{"compound": "elpasolite AgBiCl6Cs2", "system": "-2.25% equibiaxial strain in (001)", "method": "GLLB-SC", "conduction-band effective mass [m_0]": 0.37}
{"compound": "AuCs2H5", "space_group": "I4mm, no. 107", "system": "-2% equibiaxial strain in (001)", "method": "optB88-vdW", "conduction-band effective mass [m_0]": 0.66}
{"compound": "F4P", "space_group": "P1, no. 1", "method": "vdW-DF-C09", "conduction-band effective mass [m_0]": 1.25}
{"compound": "BaSe4SrTl4", "space_group": "P2/m, no. 10", "method": "r2SCAN meta-GGA", "conduction-band effective mass [m_0]": 0.45}
{"compound": "InO6PbSbSr", "space_group": "F-43m, no. 216", "system": "at the lattice parameters of PbSrBiSbO6", "method": "DFT (PBEsol)", "remark": "doubtful: the gap is so narrow that the bands may be inverted", "conduction-band effective mass [m_0]": 0.17}
{"compound": "thiourea (CH4N2S) phase VI", "space_group": "Pnma, no. 62", "method": "r2SCAN+D3(BJ)-ATM", "conduction-band effective mass [m_0]": 1.93}
{"compound": "CN", "space_group": "Pnnm", "system": "at 16 GPa", "method": "DFT-LDA", "remark": "doubtful: the k-points may have missed a band edge, or a crossing of bands", "conduction-band effective mass [m_0]": 1.06}
{"compound": "Cs2MgSi", "space_group": "Cmcm, no. 63", "method": "DFT-LDA", "remark": "doubtful: the gap is so narrow that the bands may be inverted", "conduction-band effective mass [m_0]": 0.33}
{"compound": "C4H6", "space_group": "C2/m, no. 12", "method": "DFT-LDA", "conduction-band effective mass [m_0]": 0.68}
{"compound": "C5FeO5", "space_group": "C2/c, no. 15", "system": "at 3 GPa", "method": "LDA+U", "conduction-band effective mass [m_0]": 3.29}
{"compound": "NbRb3Se2Te2", "space_group": "Fmm2, no. 42", "method": "r2SCAN meta-GGA", "conduction-band effective mass [m_0]": 1.02}
{"compound": "Li2MgS4Si", "space_group": "I-4, no. 82", "system": "under biaxial strain of +2% in the (001) plane, other dimensions fixed", "method": "r2SCAN meta-GGA", "conduction-band effective mass [m_0]": 0.50}
{"compound": "wurtzite BrLi", "system": "at 3 GPa", "method": "optB88-vdW", "conduction-band effective mass [m_0]": 0.38}
{"compound": "Ba3O9Ti2Zr", "space_group": "Pmm2, no. 25", "system": "+3% equibiaxial strain in (010)", "method": "DFT-LDA", "conduction-band effective mass [m_0]": 0.74}
{"compound": "NOSb", "space_group": "I212121, no. 24", "system": "-3% strain applied along the [001] axis", "method": "DFT (PBEsol)", "conduction-band effective mass [m_0]": 0.43}
{"compound": "BrCu3I2", "space_group": "Imm2, no. 44", "method": "TASK", "conduction-band effective mass [m_0]": 0.23}